Simulation summary

compound & case & theory & remark & quadrupole coupling C_Q of ⁶⁷Zn [MHz] \\
\hline
amorphous InGaZnO4 (cooled at 270 K/ps) & Zn atom (bonded to 5 O at 1.91 to 2.47 Å), defect-free, quenched sample 1 & LAK on r2SCAN geometries & such values missed their lab check; a learned potential made the glass & 25.4 \\